Calculated properties

| Crystal | Space group | Case | Functional | Remark | Result |
|---|---|---|---|---|---|
| gas-phase dissociative ionization e⁻ + GaMe(OAc) → Ga(OAc)⁺ + CH3 + 2 e⁻ | - | - | CCSD(T)//ωB97X-D3(BJ) | not checked against measurements | thermochemical threshold Eth(0 K) 10.04 eV |
| rutile TiO2 | - | (110) film strained 25% of the way to the lattice of IrO2, space group P42/mnm, the ideal rutile cell's axes a ≤ b | DFT (LDA) | not checked against measurements | lattice parameter a 4.523 Å; b 4.523 Å; cell length c 2.974 Å; cell volume divided by the number of formula units 30.42 Å3 |
| a free-standing (100) film of 6 cation layers cut from rutile (P42/mnm) TiO2 | - | at -2% biaxial strain, bare | HSE06 on r2SCAN+rVV10 geometries | not checked against measurements; these methods wrongly put other TiO2 phases below rutile | energy relative to the bulk rutile (P42/mnm) phase without strain 239.1 meV per cation; energy of the equally strained crystal that it was cut from relative to the bulk rutile (P42/mnm) phase without strain 23.1 meV per cation |
| gas-phase dissociative electron attachment e⁻ + SbH2(OMe) → SbH(OMe) + H⁻ | - | - | PBE0-D3(BJ)//ωB97X-D3(BJ) | not checked against measurements | thermochemical threshold Eth(0 K) 2.06 eV |
| Nb3Be2 | P4/mbm, no. 127 | r2SCAN structure | PBEsol + Boltzmann transport with a constant mean free path | the same calculation in r2SCAN missed its lab check | low-field ordinary Hall constant at 295 K for a field applied along the a direction (positive if hole-like) 1.44 ×10⁻¹⁰ m³/C; ordinary part of the weak-field Hall coefficient at 295 K for H//c (RH < 0 if electron-like) 2.88 ×10⁻¹⁰ m³/C; directional mean of the ordinary Hall coefficient for ωcτ ≪ 1 at 295 K (RH < 0 for electrons) 1.92 ×10⁻¹⁰ m³/C |
| third intermediate in the aqueous cleavage of the Si-N bond of Si(NHSiH3)(NH2)2-NHSiH3 (a cluster model of silicon nitride) by water (helped by H3PO4) | - | 3 further explicit waters, etchant at 1 mol/L, associative path; at this point: adduct | ωB97M-V/SMD//B3LYP-D4 | - | Si-N Wiberg bond order (bond to the leaving group) 0.70; IAO-derived charge of the silicon center 1.74 e; leaving N atom charge (IAO) -1.18 e; Wiberg bond index of the newly formed Si–O bond 0.76 |
| the Σ9 (114)[1-10] symmetric tilt grain boundary in bcc Fe | - | - | DFT-r2SCAN | r2SCAN probably overstates its magnetism | distance from the centre of the largest interstitial void to the nearest atomic nucleus 2.00 Å |
| a-InGaZnO4 containing one V_O (cooling rate = 3 K/ps) | - | 168-atom sample no. 3 | HSE06 + transition-state theory with r2SCAN prefactors | a learned potential made the glass; not checked against measurements | base-10 logarithm of the defect diffusivity in cm²/s at 100 °C, Fermi energy at the conduction band edge, with trapping at charge 0 -18.9; base-10 logarithm of the defect diffusivity in cm²/s at 200 °C, Fermi energy at the conduction band edge, with trapping at charge 0 -15.1; base-10 logarithm of the defect diffusivity in cm²/s at 300 °C, Fermi energy at the conduction band edge, with trapping at charge 0 -12.7; base-10 logarithm of the defect diffusivity in cm²/s at 400 °C, Fermi energy at the conduction band edge, with trapping at charge 0 -11.0 |
| the gas-phase reaction SeH(SiMe3) → SeH + SiMe3 | - | - | ωB97M-V//PBE0-D3(BJ) | - | reaction enthalpy for bond cleavage at 298 K 345.9 kJ/mol; G(products) − G(reactants) at 298 K and 1 bar 303 kJ/mol; G(products) − G(reactants) at 500 K and 1 bar 274 kJ/mol; G(products) − G(reactants) at 700 K and 1 bar 245 kJ/mol |
| unterminated Ru(0001) vs. β-Si3N4(0001) functionalized with OH at 6.0/nm² and NH at 6.0/nm² | - | initial uptake of bis(ethylcyclopentadienyl)ruthenium after the inhibitor acetic acid (100 Pa; a layer with a one-molecule gap in each cell wherever it stays), precursor at 10 Pa | transition-state theory on r2SCAN+rVV10 (no better than guessing on published processes) | this method missed its lab check on sticking probabilities; first steps on ideal surfaces, not a film's selectivity; the slab has a lower form; this approach missed its lab check on selectivity; uptake on Ru(0001) is rough | decimal log of the ratio of uptake rates on Ru(0001) and on OH-terminated Si3N4 at 150 °C 15.0; decimal log of the ratio of uptake rates on Ru(0001) and on OH-terminated Si3N4 at 250 °C 10.8; decimal log of the ratio of uptake rates on Ru(0001) and on OH-terminated Si3N4 at 350 °C 8.1 |
| gaseous AlHBr2 | - | name: dibromohydridoaluminium | r2SCAN-D4//ωB97X-D3(BJ) | this method's mean absolute error is over its lab check's limit | vertical IP 10.44 eV |
| hydroxylated m-ZrO2(-111), bridging OH coverage 4.5 nm⁻² | - | reaction O-H* + Ru(PhEt)(Et-chd) → O-Ru(Et-chd)(PhEt·H)* (Ru(PhEt)(Et-chd) = (1-ethyl-1,4-cyclohexadiene)(ethylbenzene)ruthenium), 1.33 nm² cell | r2SCAN+rVV10 | not checked against measurements | reaction energy with the products still adsorbed, referenced to the separated reactants 0.00 eV |
| gaseous TaO(NH2)3⁺ | - | doublet, cation of: triamidooxotantalum | ωB97X-D3(BJ) | - | maximum N-Ta-O angle 111 ° |
| beta-Ga2O3 | - | zinc atom occupying a gallium lattice site (Zn_Ga), charge +1, spin 1, on the Ga site with 4 O at a mean 1.84 Å, about Cs symmetry, nucleus: Zn with 4 O at 1.85 to 2.01 Å, part of the defect, 2.01 Å from the atom with the most spin | DFT-HSE06 | the isotropic part lacks core polarization | a_iso(⁶⁷Zn) -12.5 MHz; axial component (A∥ − A_iso)/2 of the ⁶⁷Zn hyperfine tensor 0.65 MHz |
| bare Rh(111) | - | intact adsorbed CF3COOH, coverage 1.01 per nm² | r2SCAN on r2SCAN+rVV10 geometries | - | work function (WF) of the surface with the adsorbed species 5.34 eV |
| SiBrI3 on the Si-terminated (111) surface of C54-phase TiSi2 | - | - | rev-vdW-DF2 | this method missed its lab check | energy of adsorption (negative = exothermic) -0.76 eV; formation energy relative to HBr(g), SiH4(g), HI(g) and H2(g) -3.50 eV |
| amorphous SiO2 surface at a coverage of 4.1 Si-CH3 groups per nm² | - | C atom (in a molecule with no bond to the surface; bonded to 3 H and N; one of 8 alike) of intact adsorbed Zr(NMe2)4, coverage 0.69 per nm² | HSE06 ΔSCF on r2SCAN+rVV10 geometries | not checked against measurements; one small patch, and a learned potential made the glass | carbon 1s binding energy minus that of carbon bonded to 3 hydrogen atoms and one nitrogen atom in gaseous Zr(NMe2)4 -0.80 eV |
| gas-phase reaction HfCpCl3 + cyclo[CH2SiH2CH2SiH2] → Hf(CH2SiH2CH2SiH2Cl)CpCl2 | - | second reactant: a molecular model of a carbosilane ring of two Si; surface modeled: a low-k organosilicate | ωB97X-D3(BJ) | - | bond length r(Hf–Cl) (reactant 1, reacting bond) 2.35 Å; Mayer bond order (MBO) of the reactive Hf–Cl bond in the first reactant 1.10; atomic charge of Hf in the first reactant from Hirshfeld population analysis 0.56 e; second reactant's reacting Si–C bond length 1.89 Å; BO_Mayer(Si–C) of the reacting bond in reactant 2 1.03; Hirshfeld atomic charge of Si at the reaction center in reactant 2 0.34 e |
| initially bare bixbyite In2O3(111), after replacing 1.7 O per nm² by 2 Cl each | - | 1.78 nm² cell | r2SCAN+rVV10 | - | back-bond scission count per cell 0.0 |
| gas-phase reaction BMe2(acac) → BMe(acac) + Me | - | acac: acetylacetonato | r2SCAN-D4//PBE0-D3(BJ) | not checked against measurements | reaction enthalpy for bond cleavage at 298 K 202.8 kJ/mol |
| interstitial B at the Al3Sc(111)/Ta-terminated WC-type TaN(0001) interface | - | one solute atom per 0.87 nm², matched at 1:4 surface cells, rotated by 0°, TaN strained by -1.6% and -1.6% | RPBE | the same calculation in r2SCAN missed its lab check; an idealized interface, with no sites tried inside the TaN; the conductor would break within itself first | Rice-Wang change in cleavage work per impurity atom (negative when embrittling), impurity left on the Al3Sc side of the cleaved interface 0.00 eV |
| a-HfO2 on a-InGaZnO4 | - | O atom (bonded to 2 Hf at 2.01 to 2.11 Å and 1 Ga at 2.09 Å; 0.4 Å into the amorphous InGaZnO4 from the interface) in a stack | HSE06 ΔSCF | atoms' shifts narrowly missed their lab check; one small model of the interface | EB − ⟨EB⟩ for O 1s (average taken inside the amorphous InGaZnO4) -0.66 eV |
| zinc-blende BP | F-43m, no. 216 | hydrogen atom occupying a phosphorus lattice site (H_P), neutral, H relaxed off the site, 1e20 defects/cm³ | HSE06 (partly with r2SCAN force constants) + T-matrix and Boltzmann transport | the same calculation in r2SCAN missed its lab check; from a small supercell, whose images affect the defect strongly | relative decrease in lattice thermal conductivity κL at 300 K 70 %; excess thermal resistivity at 300 K 4.4 m K/kW |
| β-Si3N4 (0001) facet functionalized with NH2 at 6.0/nm² and NH at 6.0/nm² | - | N atom (in CH5AlN; bonded to 2 H and Al; accepting 3 H bonds from N) of the adsorbed product of the step N-AlMe2* + NH3 → N-AlMe(NH2)* + CH4 (earlier: AlMe3 monomer binds at N-H and loses Me as CH4), coverage 0.67 per nm² | r2SCAN ΔSCF on r2SCAN+rVV10 geometries | its lab check passed, but had no case like this; the product may have lower forms | EB(N 1s) (adsorbate-free surface E_vac = 0, calibrated to one experimental line) 401.73 eV; XPS chemical shift of N 1s from the substrate component 1.31 eV; initial-state component of the N 1s binding energy shift with respect to the substrate line 0.31 eV; final-state relaxation term in BE(N 1s) − BE(substrate N 1s) 1.00 eV |
| intermediate in the aqueous oxidation of the Si-Si bond of Si(OH)3-SiH3 (a cluster model of silicon) by peracetic acid | - | 3 further explicit waters, etchant at 1 mol/L, multistep oxidation; at this point: adduct | B3LYP-D4/C-PCM | - | Si–Si distance to the leaving group 2.376 Å |
| monoclinic ZrO2 (P21/c) with 6.25% of its metal sites occupied by Sn and 3.12% of its O sites empty, the vacancies being uncompensated | - | stress-free, one quasi-random Zr30Sn2O62 cell | r2SCAN+rVV10 | - | mean Z* of Sn 3.43 e; mean Z* of Zr 5.34 e; mean Z* of O -2.69 e |
| CHC(O)CCO* dissociation into CHC(C)O* and CO* on Ir(211) | - | - | rev-vdW-DF2 | not checked against measurements | reaction energy for separately adsorbed reactants and products -1.73 eV |
| bond scission of adsorbed WF2 that gives WF* and F* on tungsten (110) | - | - | rev-vdW-DF2 | - | W-F bond length in the transition state (breaking bond) 2.59 Å; magnitude of the imaginary frequency at the transition state in the rigid-slab approximation 108 1/cm; net QTAIM charge on the adsorbate in the transition state -0.63 e; ΔE_ZPE‡ for the forward reaction -0.02 eV |
| otherwise H-terminated Si(001)-(2×1) | - | reaction SiHCl3(g) → SiHCl2* + Cl* (dissociative adsorption; SiHCl2 goes to the Sn atom and Cl to the Si atom) at the two atoms of one dimer (bare Si and bare Sn), 2.36 nm² cell | transition-state theory on RPBE//r2SCAN+rVV10 | r2SCAN+rVV10 missed its lab check on barriers | log10 of the reaction rate per free site in s⁻¹ from the gas at 1 Torr and 400 °C -4.9; log10 of the reaction rate per free site in s⁻¹ from the gas at 1 Torr and 600 °C -3.4; log10 of the reaction rate per free site in s⁻¹ from the gas at 1 Torr and 800 °C -2.5; log10 of the reaction rate per free site in s⁻¹ from the gas at 1 Torr and 1000 °C -1.9 |
| polar orthorhombic HfO2 (space group 29) with cation-site Ba at 3.12% and compensating O vacancies on 1.56% of the O sublattice | - | stress-free, one quasi-random Hf31BaO63 cell, uniform polarization reversal through the tetragonal structure | r2SCAN+rVV10 | - | cell volume per cation at the saddle point 33.62 Å3; calculated VBM–CBM gap (at the transition state) 4.50 eV |
| Ag adatom on monolayer 1H-MoS2 (free-standing, one S vacancy in the upper face) under 6% biaxial tension | - | where it lands from above | r2SCAN+rVV10 | - | Bader charge of Ag 0.04 e; Hirshfeld spin moment of Ag 0.05 μ_B; total magnetisation 1 μ_B; shortest Ag–Mo interatomic distance 2.80 Å |
| Ir adatom on monolayer 1H-MoS2 (free-standing, one S vacancy in the upper face) under 2% biaxial tension | - | where it lands from below | r2SCAN+rVV10 | - | Bader charge of Ir 0.21 e; Hirshfeld spin moment of Ir 0.63 μ_B; total magnetisation 1 μ_B; shortest Ir–S interatomic distance 2.21 Å; shortest Ir–Mo interatomic distance 2.64 Å |